| crystal | space group | case | theory | remark | result |
|---|---|---|---|---|---|
| Cu3TaS4 (copper tantalum sulfide) | P-43m | - | LDA | - | volume 18 Å³ per atom |
| Al5N2P3 | Imm2 | - | PET-OMat-S (machine-learned potential) | without LO-TO splitting | top zone-centre optical mode 677 cm-1 |
| HfZrSe2Te2 | Cm | +1.5% (100) biaxial strain | HSE06+D3(BJ) | doubtful: the gap is so narrow that the bands may be crossed or inverted | calculated band-gap energy 0.1 eV |
| CoGa2Se4 | I-42m | +1.5% (001) biaxial strain | PBEsol+DMFT | - | largest persistent d-electron local moment in the paramagnet 2.833 μ_B; largest instantaneous d-shell magnetic moment 2.873 μ_B |
| TiVN | P3m1 | - | GGA-PBEsol | - | volume 11 Å³ per atom |
| LiNbO3-type zinc metatitanate | - | +1.6% strain applied along the [1-100] axis | r²SCAN | - | lowest zone-center optical phonon frequency (negative if imaginary) 124.2 cm-1; mean high-frequency relative permittivity 5.520; long-wavelength index of refraction (isotropic average) 2.349 |
| Cs3F2I | P-3m1 | - | HSE | - | calculated direct gap Eg,dir 4.330 eV |
| InAl4Sb5 | Cm | - | r²SCAN | - | E_f -0.3 eV per atom |